DFT results

- W diffusion along the Σ5 (001) twist grain boundary in bcc Mo: PBEsol (remark: the same calculation in r2SCAN missed its lab check) relative energy of substitutional W, referenced to the most stable W state there 0.00 eV, relative energy of the substitutional W–vacancy pair on Mo sites, referenced to the most stable W state there 1.58 eV, energy difference between the W interstitial or interstitialcy and the most stable state of W there 2.05 eV
- W transport along the Σ9 (221) symmetric [1-10]-tilt grain boundary in face-centered cubic Ir: PBEsol (remark: the same calculation in r2SCAN missed its lab check) relative energy of substitutional W, referenced to the most stable W state there 0.00 eV, relative energy of the substitutional W–vacancy pair on Ir sites, referenced to the most stable W state there 1.55 eV, energy difference between the W interstitial or interstitialcy and the most stable state of W there 3.01 eV
- W diffusion along the Mo(110)/Ta-terminated WC-type TaN(0001) coincidence interface, matched at 15:14 surface cells, rotated by 0.4°, TaN strained by 1.4% and -0.7%: RPBE (remark: the same calculation in r2SCAN missed its lab check; an idealized interface) relative energy of substitutional W, referenced to the most stable W state there 0.00 eV, relative energy of the substitutional W–vacancy pair on Mo sites, referenced to the most stable W state there 2.64 eV
- W diffusion along the coincidence interface of Ru(0001) with bcc Ta(110), matched at 6:5 surface cells, rotated by 19.5°, Ta strained by 0.2% and -1.8%: RPBE (remark: the same calculation in r2SCAN missed its lab check; an idealized interface) relative energy of substitutional W, referenced to the most stable W state there 0.00 eV